According to r2SCAN, Y2RuPd3Si4 [P-4m2] has a calculated density of 7.06 g cm⁻³, a formation energy ΔEcp relative to the most competing phases of 5 meV per atom, a cohesive energy Ec of 5.52 eV per atom and a DOS at EF of 0.37 per eV per atom. According to r2SCAN, Pd6Sn2Sb [P-62m] has a calculated E_gap of 0.00 eV.